{"compound": "alpha-quartz SiO₂", "space_group": "No. 154", "system": "Ir dopant on a Si site, N↑ − N↓ equivalent to 2 μB at q = -1 and 1 μB at q = -2", "method": "hybrid DFT (HSE06)", "remark": "such barriers missed their lab check, and real ones can be far lower", "Marcus capture barrier (electron capture at charge -1) [eV]": 0.01}
{"compound": "GaAs", "system": "Fe interstitial, charge state +1, 3 unpaired electrons, free-carrier scattering neglected", "method": "PBEsol (partly with r2SCAN force constants) + T-matrix and Boltzmann transport", "remark": "the same calculation in r2SCAN missed its lab check on dopants that give free carriers; the defect's scattering is probably a little low; leaves out scattering by the defect's spin or reorientation; rough, as an atom is too loosely held to be harmonic; sensitive to a small gap between the defect's levels", "threshold defect concentration (lowering the lattice thermal conductivity at 300 K by 10%) [cm⁻³]": 4.6e+18, "threshold defect concentration (lowering the lattice thermal conductivity at 300 K by 50%) [cm⁻³]": 9.3e+19}
{"compound": "GaSb", "space_group": "F-43m", "system": "In on Ga's site at the antiphase boundary on (110), charge 0", "method": "r2SCAN (VASP)", "Bader charge of In (on the site nearest the fault plane) [e]": 0.4, "shortest In-Ga distance (on the site nearest the fault plane) [Å]": 2.567, "displacement of In off its site (on the site nearest the fault plane) [Å]": 0.02, "Bader charge of In (far from the fault) [e]": 0.5, "shortest In-Sb distance (far from the fault) [Å]": 2.790, "displacement of In off its site (far from the fault) [Å]": 0.00}
{"compound": "amorphous indium-zinc oxide (1:1 In:Zn)", "system": "Zn atom (bonded to 5 O; 2.94 Å from the defect) at interstitial H (charge +1; as a hydroxyl; nearest metals Zn at 2.2 Å, Zn at 2.3 Å, In at 2.4 Å, Zn at 2.8 Å and In at 2.9 Å)", "method": "LAK on r2SCAN geometries", "remark": "such values missed their lab check; a learned potential made the glass", "quadrupole coupling C_Q of ⁶⁷Zn [MHz]": -13.3}
{"compound": "La₂B₃Br", "space_group": "No. 187", "system": "r2SCAN-relaxed structure", "method": "r2SCAN + spin-orbit coupling", "ballistic conductance per area (across the (0001) plane) [×10¹⁵ S/m²]": 0.165, "ballistic conductance per area (across the (10-10) plane) [×10¹⁵ S/m²]": 0.179, "ballistic conductance per area (across the (11-20) plane) [×10¹⁵ S/m²]": 0.178, "ballistic conductance per area (across the (10-11) plane) [×10¹⁵ S/m²]": 0.184}
{"compound": "hydrogen interstitial defect in a-Ga-Zn-O, Ga/Zn = 5/1", "system": "174-atom model no. 5, E_F = E_CBM, chemical potential from ½H₂", "method": "hybrid DFT (HSE06)", "remark": "a learned potential made the glass; not checked against measurements", "formation energy at the most stable site (charge +1) [eV]": -0.16, "formation energy at the most stable site (charge -1, counting only the hydride at -1) [eV]": 0.02, "formation energy at the most stable site (charge -1, as a hydroxyl beside two trapped electrons) [eV]": -0.16}
{"compound": "oxygen vacancy (V_O) in amorphous gallium zinc oxide with Ga:Zn = 1:1", "system": "model 1 (162 atoms/cell)", "method": "HSE06 (relaxed in HSE06) + transition-state theory with r2SCAN prefactors", "remark": "a learned potential made the glass; not checked against measurements", "log10 of the defect's diffusivity in cm²/s (charge +2, at 100 °C)": -26.4, "log10 of the defect's diffusivity in cm²/s (charge +2, at 200 °C)": -20.8, "log10 of the defect's diffusivity in cm²/s (charge +2, at 300 °C)": -17.2, "log10 of the defect's diffusivity in cm²/s (charge +2, at 400 °C)": -14.6}
{"compound": "TiCl₄ adsorbed at the fluorinated (1̄11) face of monoclinic ZrO₂, 18.0 F per square nanometre", "system": "molecular adsorbate, areal density 0.75 nm⁻²", "method": "RPA@PBEsol//r2SCAN+rVV10", "remark": "not checked against measurements; partly dissociated, with a bond stretched by over 18%; the surface is metastable, as it has a lower form; a bond of the surface opens", "adsorption energy (negative if bound) [eV]": -0.92}
{"compound": "TiN", "method": "r2SCAN+rVV10//rev-vdW-DF2", "remark": "not checked against measurements", "energy of formation [eV per atom]": -2.03, "measured": "formation enthalpy -338 kJ/mol (fcc)"}
{"compound": "the gas-phase dissociation Se(NHMe)2 → Se(NHMe) + NHMe", "method": "PBE0-D3(BJ)//ωB97X-D3(BJ)", "remark": "not checked against measurements", "bond dissociation energy at 0 K [eV]": 2.01}
{"compound": "dissociative electron attachment to gas-phase NiF producing Ni⁻ and F", "method": "r2SCAN-D4//ωB97X-D3(BJ)", "remark": "not checked against measurements; an electronic state is unsure", "thermochemical threshold energy at 0 K [eV]": 3.41}
{"compound": "CH₂CHC(ads) → CHCHC(ads) + H(ads) on C54-TiSi₂(131) (Si/Ti termination, a < b < c)", "method": "optB88-vdW//rev-vdW-DF2", "remark": "the same calculation in rev-vdW-DF2 missed its lab check; the barrier may be too low, as DFT didn't follow the whole path", "activation barrier from the adsorbed reactant [eV]": 1.08}